Computed values

According to SG4, WTiHfN₃ (space group I4mm) has a ΔEf of -1.23 eV per atom.
According to DFT-r2SCAN, Sn₂CdPb₂S₅ (space group R3̄m) has a ΔEf of -0.57 eV per atom.
At the SCAN level, CdLaIn₄ (space group P4/mmm) (remark: doubtful: it includes the strain energy of another functional's geometry) shows a ΔEf of -0.29 eV per atom.
At the DFT-HSE06 level, YN (space group P6₃/mmc) shows a ΔEf of -1.74 eV per atom. Measurements on YN (fcc, Fm-3m) find a formation enthalpy of -71.5 kcal/mol, or -1.55 eV/atom (298 K).
According to BLYP, Bi2PbSnO6 (space group R-3) has a ΔEf of -1.23 eV per atom.
According to DFT-PBEsol, SnHfScN (space group P6₃mc) has a ΔEf of -1.31 eV per atom.
At the r²SCAN+SOC level, Cu₅YTe (space group P4/mmm) shows a ΔEf of 0.14 eV per atom.
At the DFT-r2SCAN level, Au10InSn (space group C2/m) shows a ΔEf of -0.04 eV per atom.